First-principles data

compound	space group	theory	absorption of a small sphere in water (400 to 700 nm) [μm²/μm³]	absorption of a small sphere in water (700 to 1350 nm) [μm²/μm³]
Rb3Ag2F6	No. 139	r²SCAN	2.5	21
ScNi8	No. 139	r²SCAN	14	4.2
Ca2Pd5Au2In	No. 127	r²SCAN	19	7.0
MgVRuRh	No. 216	r²SCAN	7.6	2.4
Pd4SiP	No. 62	r²SCAN	16	5.3
Ba2Ag3InGa4	No. 115	r²SCAN	23	5.5
CuAuGa4	No. 123	r²SCAN	8.7	3.3
Ti3Au4Al	I4/mmm	r²SCAN	18	5.4
Ba2AuAt	No. 166	r2SCAN+rVV10	23	20
Y4CO2N	No. 139	r²SCAN	20	20
NbMn2Pt	P4/mmm	r²SCAN	10	3.2
Cs2BH4	No. 11	r2SCAN+rVV10	6.8	20
TaMo3	No. 11	r²SCAN	9.9	3.8
La12Ni6Al	No. 204	r²SCAN	18	4.4
VMo4	No. 12	r²SCAN	9.5	3.7
RhPdSi	No. 216	r²SCAN	20	6.5